{"compound": "Sr6SeTe5", "space_group": "C2/m", "system": "Bi-for-Te substitution (site 1 of 3), substitution level 1/15", "method": "DD-RSH-CAM", "computed HOMO-LUMO energy gap ΔEHL [eV]": 1.188, "total spin magnetic moment of the cell [μB]": 1, "largest atomic spin magnetic moment [μB]": 0.357}